DFT results

When a Ga atom (bonded to 5 O; 3.84 Å from the defect) at an O vacancy (charge +2; the missing O was bonded to 2 In and 1 Zn; nearest metals Zn at 2.0 Å, In at 2.1 Å, In at 2.3 Å, Zn at 2.7 Å and Zn at 3.1 Å) in am-InGaZnO₄ is calculated with HSE06 on r²SCAN geometries (remark: such values missed their lab check; a learned potential made the glass; the sign means little, as η is near 1), the ⁷¹Ga quadrupolar coupling constant C_Q is 19.1 MHz.